Simulation summary

The vacancy-scandium pair (VO–ScMg) in rock salt MgO (charge 0, spin 1/2, about C2v symmetry, nucleus: Mg with 5 O at 2.10 to 2.12 Å, 4.08 Å from the atom with the most spin) was studied in HSE (remark: the isotropic part lacks core polarization), where its isotropic hyperfine constant a(²⁵Mg) equals 6.68 MHz and its ²⁵Mg axial hyperfine parameter b (A∥ = a + 2b) equals 0.27 MHz.